Computed values

| Formula | Functional | Distance to the nearest W atom (at the easiest hop's saddle) [Å] | Height above the clean surface's outermost atom (at the easiest hop's saddle) [Å] | Bader charge (at the easiest hop's saddle) [e] | Magnitude of its Hirshfeld spin moment (at the easiest hop's saddle) [μB] |
|---|---|---|---|---|---|
| single Nb atom adsorbed on W(110) | r2SCAN+rVV10 | 2.47 | 1.98 | 0.44 | 0.00 |